We ran RPBE + harmonic transition-state theory on rescaled r2SCAN geometries and vibrations on Br hopping between interstitial positions in Pt (Fm-3m) (exposed to HBr and H2 at 1 bar each, extrapolated from infinite dilution, ignoring compound formation) (remark: not checked against measurements; run without spin, though r2SCAN would give the crystal moments; the small cell strains the interstitial, raising its energy; the small cell strains the saddle, raising its energy) and found that its base-10 logarithm of the permeability in atoms per meter per second at 100 °C is -84.6, its base-10 logarithm of the permeability in atoms per meter per second at 400 °C is -39.3 and its base-10 logarithm of the permeability in atoms per meter per second at 800 °C is -18.3.
When P hopping between interstitial positions in intermetallic Mo3Al (Pm-3n) (at 1 bar P2, assuming a dilute solution and no compound formation) is calculated with PBEsol + harmonic transition-state theory on rescaled r2SCAN geometries and vibrations (remark: not checked against measurements), the base-10 logarithm of the permeability in atoms per meter per second at 100 °C is -26.8, the base-10 logarithm of the permeability in atoms per meter per second at 400 °C is -7.0 and the base-10 logarithm of the permeability in atoms per meter per second at 800 °C is 2.2.
We ran PBEsol + harmonic transition-state theory on rescaled r2SCAN geometries and vibrations on F hopping between interstitial positions in Ta4N5 (tantalum nitride) (I4/m) (migration through the N site with F kicking out its occupant, in the [001] direction of maximum diffusivity, 1 bar F2 atmosphere, extrapolated from infinite dilution without compound formation) (remark: not checked against measurements; one hop wasn't confirmed by a DFT saddle, so a barrier may be higher) and found that its base-10 logarithm of the permeability in atoms per meter per second at 100 °C is -32.6, its base-10 logarithm of the permeability in atoms per meter per second at 400 °C is -9.9 and its base-10 logarithm of the permeability in atoms per meter per second at 800 °C is 0.6.
We ran r2SCAN + harmonic transition-state theory on F hopping between interstitial positions in intermetallic RuTi (Pm-3m) (at 1 bar F2, assuming a dilute solution and no compound formation) (remark: not checked against measurements) and found that its base-10 logarithm of the permeability in atoms per meter per second at 100 °C is 0.4, its base-10 logarithm of the permeability in atoms per meter per second at 400 °C is 8.1 and its base-10 logarithm of the permeability in atoms per meter per second at 800 °C is 11.8.
When F hopping between interstitial positions in Nb (Im-3m) (exposed to HF and H2 at 1 bar each, extrapolated from infinite dilution, ignoring compound formation) is calculated with r2SCAN + harmonic transition-state theory (remark: not checked against measurements), the base-10 logarithm of the permeability in atoms per meter per second at 100 °C is 4.1, the base-10 logarithm of the permeability in atoms per meter per second at 400 °C is 10.1 and the base-10 logarithm of the permeability in atoms per meter per second at 800 °C is 13.0.
When I hopping between interstitial positions in intermetallic RuAl (Pm-3m) (lowest-energy state has I occupying an Al site with that Al displaced, I2 partial pressure 1 bar, assuming dilute solution and no compound) is calculated with RPBE + harmonic transition-state theory on rescaled r2SCAN geometries and vibrations (remark: not checked against measurements; the lowest interstitial has a host atom off its site, which may take a high barrier to reach; the small cell strains the interstitial, raising its energy; the small cell strains the saddle, raising its energy; reaching this path from the most stable site may cost more), the base-10 logarithm of the permeability in atoms per meter per second at 100 °C is -114.3, the base-10 logarithm of the permeability in atoms per meter per second at 400 °C is -55.5 and the base-10 logarithm of the permeability in atoms per meter per second at 800 °C is -28.2.
When P hopping between interstitial positions in TaSi2 (tantalum silicide) (P6_222) (migration through the Si site with P kicking out its occupant, in the [001] direction of maximum diffusivity, 1 bar P2 atmosphere, extrapolated from infinite dilution without compound formation) is calculated with RPBE + harmonic transition-state theory on rescaled r2SCAN geometries and vibrations (remark: not checked against measurements; one saddle of the network is mostly a move of host atoms, with an assumed prefactor), the base-10 logarithm of the permeability in atoms per meter per second at 100 °C is -37.3, the base-10 logarithm of the permeability in atoms per meter per second at 400 °C is -13.1 and the base-10 logarithm of the permeability in atoms per meter per second at 800 °C is -1.8.
When Br hopping between interstitial positions in Al (Fm-3m) (exposed to HBr and H2 at 1 bar each, extrapolated from infinite dilution, ignoring compound formation) is calculated with RPBE + harmonic transition-state theory on rescaled r2SCAN geometries and vibrations (remark: not checked against measurements; the small cell strains the interstitial, raising its energy; the small cell strains the saddle, raising its energy; the barrier differs much at the rougher settings that chose the path), the base-10 logarithm of the permeability in atoms per meter per second at 100 °C is -53.9, the base-10 logarithm of the permeability in atoms per meter per second at 400 °C is -22.0 and the base-10 logarithm of the permeability in atoms per meter per second at 800 °C is -7.2.
We ran r2SCAN+rVV10 + harmonic transition-state theory on rescaled r2SCAN geometries and vibrations on S hopping between interstitial positions in Ti2N (titanium nitride) (P4_2/mnm) (parallel to [001], the direction of highest diffusivity, in S2 gas at 1 bar, treated as a dilute solid solution with no compound phases, at equilibrium S replaces one N and pushes it off its site) (remark: not checked against measurements; the lowest interstitial has a host atom off its site, which may take a high barrier to reach; in the undisturbed crystal it would dissolve less, bind to vacancies more strongly and perhaps move faster; one saddle of the network is mostly a move of host atoms, with an assumed prefactor; reaching this path from the most stable site may cost more; beyond the dilute limit, so only a formal value) and found that its base-10 logarithm of the permeability in atoms per meter per second at 100 °C is 20.4, its base-10 logarithm of the permeability in atoms per meter per second at 400 °C is 18.8 and its base-10 logarithm of the permeability in atoms per meter per second at 800 °C is 18.1.
When F hopping between interstitial positions in Nb4N3 (niobium nitride) (I4/mmm) (F on the N site with that N atom displaced, fastest direction (nearly isotropic), 1 bar each of HF and H2, dilute limit, no compound formation) is calculated with RPBE + harmonic transition-state theory on rescaled r2SCAN geometries and vibrations (remark: not checked against measurements; the lowest interstitial has a host atom off its site, which may take a high barrier to reach), the base-10 logarithm of the permeability in atoms per meter per second at 100 °C is -48.6, the base-10 logarithm of the permeability in atoms per meter per second at 400 °C is -18.9 and the base-10 logarithm of the permeability in atoms per meter per second at 800 °C is -5.0.
When I hopping between interstitial positions in Mo (Im-3m) (exposed to HI and H2 at 1 bar each, extrapolated from infinite dilution, ignoring compound formation) is calculated with r2SCAN+rVV10 + harmonic transition-state theory on rescaled r2SCAN geometries and vibrations (remark: not checked against measurements; the small cell strains the interstitial, raising its energy; the small cell strains the saddle, raising its energy), the base-10 logarithm of the permeability in atoms per meter per second at 100 °C is -140.5, the base-10 logarithm of the permeability in atoms per meter per second at 400 °C is -70.7 and the base-10 logarithm of the permeability in atoms per meter per second at 800 °C is -38.3.
We ran PBEsol + harmonic transition-state theory on rescaled r2SCAN geometries and vibrations on C hopping between interstitial positions in MoP (molybdenum phosphide) (P-6m2) (along the fastest axis, parallel to the (001) plane, CH4 and H2 partial pressures of 1 bar each, dilute-solution approximation, compound formation neglected) (remark: not checked against measurements) and found that its base-10 logarithm of the permeability in atoms per meter per second at 100 °C is -53.2, its base-10 logarithm of the permeability in atoms per meter per second at 400 °C is -17.2 and its base-10 logarithm of the permeability in atoms per meter per second at 800 °C is -0.3.
When P migration by the interstitial mechanism in WSi2 (I4/mmm) (on the way P takes a site of Si and pushes that atom out, in the fastest direction, along [001], under 1 bar each of PH3 and H2, as if the solution stayed dilute and no compound formed) is calculated with RPBE + harmonic transition-state theory on rescaled r2SCAN geometries and vibrations (remark: not checked against measurements; reaching this path from the most stable site may cost more), the base-10 logarithm of the permeability in atoms per meter per second at 100 °C is -75.0, the base-10 logarithm of the permeability in atoms per meter per second at 400 °C is -31.0 and the base-10 logarithm of the permeability in atoms per meter per second at 800 °C is -10.4.